Calculated properties

Al3Cu2 (P-3m1) by r²SCAN+SOC → density of states within about 0.2 eV of the Fermi energy 0.208 states/eV per atom
CuIrMg4 (I422) by HSE06 → density of states within about 0.2 eV of the Fermi energy 0.144 states/eV per atom
InAuPtCa (R3m) by HSE06 → density of states within about 0.2 eV of the Fermi energy 0.385 states/eV per atom, average band velocity magnitude at E_F 8.902 10⁵ m/s
Mo2Ti2C3 (I4/mmm) by MS-B86bl → density of states within about 0.2 eV of the Fermi energy 0.519 states/eV per atom